[r2SCAN] glassy 26.5Ta₂O₅–42.6TiO₂–20.6Nb₂O₅–10.3TeO₂ (mol%) (remark: a learned potential made the glass): static relative permittivity ε_r = 22.761
[r2SCAN] glassy 65.3La₂O₃–34.7ZrO₂ (mol%) (remark: a learned potential made the glass): static relative permittivity ε_r = 24.492
[r2SCAN] glassy As₂₄Sb₂₁Ge₉Se₄₆ (remark: a learned potential made the glass): static relative permittivity ε_r = 16.333
[r2SCAN] amorphous Zn60In24W16 oxide (remark: a learned potential made the glass): static relative permittivity ε_r = 16.892
[r2SCAN] amorphous Si52Ca29P11B8 oxide (remark: a learned potential made the glass): static relative permittivity ε_r = 6.700
[r2SCAN] glassy 72.4In₂O₃–27.6SiO₂ (mol%) (remark: a learned potential made the glass): static relative permittivity ε_r = 14.569
[r2SCAN] glassy Ge₃₀As₁₁Se₅₂S₇ (remark: a learned potential made the glass): static relative permittivity ε_r = 9.491
[r2SCAN] glassy Si₀.₅₂Al₀.₄₈O₁.₃₆₉N₀.₂₆₁ (remark: a learned potential made the glass): static relative permittivity ε_r = 6.985
[r2SCAN] amorphous Si79Ca21 oxide (remark: a learned potential made the glass): static relative permittivity ε_r = 5.722
[r2SCAN] glassy Ge₄₂Si₁₄Te₂₇Se₁₇ (remark: a learned potential made the glass): static relative permittivity ε_r = 17.355
[r2SCAN] amorphous Si45B33Al22 oxide (remark: a learned potential made the glass): static relative permittivity ε_r = 4.324
[r2SCAN] glassy Hf₀.₈Si₀.₂O₀.₈₃₉N₀.₇₇₄ (remark: a learned potential made the glass): static relative permittivity ε_r = 20.849
[r2SCAN] amorphous Ga71Si29 oxide (remark: a learned potential made the glass): static relative permittivity ε_r = 8.358
[r2SCAN] glassy 64.2Al₂O₃–24.5P₂O₅–11.3SiO₂ (mol%) (remark: a learned potential made the glass): static relative permittivity ε_r = 6.265
[r2SCAN] glassy 95.3HfO₂–4.7Ta₂O₅ (mol%) (remark: a learned potential made the glass): static relative permittivity ε_r = 19.704
[r2SCAN] glassy 39.7Al₂O₃–52.9HfO₂–7.4La₂O₃ (mol%) (remark: a learned potential made the glass): static relative permittivity ε_r = 14.601